| formula | space group | method | mean distance between the titanium site and the 8 closest atoms [angstrom] |
|---|---|---|---|
| WTi4 | C2/m | DFT (r2SCAN) | 2.826 |
| monoclinic Sc5TiRu8In2 | P2/m | DFT (r2SCAN) | 2.688 |